| crystal | space group | case | method | remark | result |
|---|---|---|---|---|---|
| Hf3MoCN3 | Amm2, no. 38 | - | HSE06 | - | density of states within about 0.2 eV of the Fermi energy 0.230 states/eV per atom |
| ZnLaCoAl2 | P4/mmm, no. 123 | - | LDA | - | density of states within about 0.2 eV of the Fermi energy 0.312 states/eV per atom |
| NbGa | Cmcm, no. 63 | - | TM | doubtful: the average over energy may be far from the value at the Fermi level itself, and can even change the other way | density of states within about 0.2 eV of the Fermi energy 0.268 states/eV per atom |
| rock-salt TiC | Fm-3m, no. 225 | +0.75% uniaxial deformation along [001] | HSE03 | - | density of states within about 0.2 eV of the Fermi energy 0.104 states/eV per atom; elastic strain energy 0.819 meV/atom; σ_uniaxial (tensile > 0) 3.551 GPa |
| WCuAl2 | P4/mmm | - | LDA | - | density of states within about 0.2 eV of the Fermi energy 0.661 states/eV per atom; ⟨v_F⟩ 3.497 10⁵ m/s |
| ScTiMo4 | F-43m, no. 216 | keeping the ScHfMo4 lattice | optB88-vdW | - | density of states within about 0.2 eV of the Fermi energy 0.840 states/eV per atom |
| PtIrAl2 | I-4m2 | - | r²SCAN | - | density of states within about 0.2 eV of the Fermi energy 0.416 states/eV per atom; ⟨v_F⟩ 5.507 10⁵ m/s; intraband plasma frequency ω_p (isotropic average) 5.413 eV; unscreened plasma energy in the basal plane 5.659 eV; intraband plasma frequency ω_p (E ∥ c) 4.887 eV; direction-averaged ρλ 11.24 10⁻¹⁶ Ω m² |
| NbHf2SiC4 | P3m1, no. 156 | keeping the NbTi2SiC4 lattice | TM | - | density of states within about 0.2 eV of the Fermi energy 0.368 states/eV per atom |
| ZrNbCB | P4/mmm | - | SCAN+rVV10 | - | density of states within about 0.2 eV of the Fermi energy 0.206 states/eV per atom; ⟨v_F⟩ 4.564 10⁵ m/s |
| Ti3MoN4 | P-6m2, no. 187 | - | LAK | - | density of states within about 0.2 eV of the Fermi energy 0.589 states/eV per atom |
| MoAl2 | P2/m, no. 10 | keeping the TiAl2 lattice | WC | - | density of states within about 0.2 eV of the Fermi energy 0.760 states/eV per atom |
| TiZrGe | Ima2, no. 46 | keeping the TiNbGe lattice | MS0 | - | density of states within about 0.2 eV of the Fermi energy 0.477 states/eV per atom |
| LaNiCuSi | P-6m2 | - | PBEsol | - | density of states within about 0.2 eV of the Fermi energy 0.723 states/eV per atom; G_H 38.81 GPa; VRH Young's modulus 103.4 GPa; single-crystal elastic constant C11 191.1 GPa; single-crystal elastic constant C12 86.34 GPa; single-crystal elastic constant C13 62.73 GPa |
| La3SnC | Imm2, no. 44 | keeping the La3SnO lattice | SG4 | - | density of states within about 0.2 eV of the Fermi energy 0.797 states/eV per atom |
| kotulskite (PdTe) | P63/mmc | - | r2SCAN-L | - | density of states within about 0.2 eV of the Fermi energy 0.555 states/eV per atom; ⟨v_F⟩ 5.352 10⁵ m/s |
| LaPd2Au4 | I4/mmm | - | r2SCAN+SOC | - | density of states within about 0.2 eV of the Fermi energy 0.384 states/eV per atom |
| PtCoO2 delafossite | - | - | rev-vdW-DF2 | - | density of states within about 0.2 eV of the Fermi energy 0.198 states/eV per atom; ⟨v_F⟩ 5.814 10⁵ m/s |
| 1T-SiTe2 | P-3m1, no. 164 | biaxial ε_∥ = +1.2%, (0001) plane | LDA | - | density of states within about 0.2 eV of the Fermi energy 0.497 states/eV per atom; ⟨v_F⟩ 5.145 10⁵ m/s; elastic strain energy 3.068 meV/atom; average of the two in-plane principal stresses (tension taken as positive) 1.308 GPa |
| BaMgPd2Cd2 | P-3m1 | on the lattice of BaMgPd2Zn2 | r2SCAN-L | - | density of states within about 0.2 eV of the Fermi energy 0.386 states/eV per atom |
| TiP-type ZrP | - | - | PBEsol | - | density of states within about 0.2 eV of the Fermi energy 0.276 states/eV per atom |
| Hf4RhZn | P4/mmm | +2% biaxial strain in the (001) plane | optB86b-vdW | - | density of states within about 0.2 eV of the Fermi energy 0.618 states/eV per atom; elastic strain energy 7.954 meV/atom; average of the two in-plane principal stresses (tension taken as positive) 3.572 GPa |
| La6Cu3Ni | Amm2, no. 38 | +1% uniaxial deformation along [010] | AM05 | - | density of states within about 0.2 eV of the Fermi energy 1.101 states/eV per atom |
| Au2ZnAsS4 | I-42m | - | rev-vdW-DF2 | - | density of states within about 0.2 eV of the Fermi energy 0.399 states/eV per atom |
| CaZrIr2 | P4/mmm, no. 123 | - | LDA (VWN) | doubtful | density of states within about 0.2 eV of the Fermi energy 0.397 states/eV per atom; ⟨v_F⟩ 5.048 10⁵ m/s |